DFT results

Crystal, Space group, Method, Weiss temperature [K]
Na3Gd(BO3)2, No. 14, DFT (r2SCAN), 0.062
V6FeAl, No. 38, DFT (r2SCAN), -1270
RbSrCrO4, P21/m, r2SCAN+U, 2.6
AgMnF4·4H2O, No. 11, r2SCAN+U+rVV10, 4.8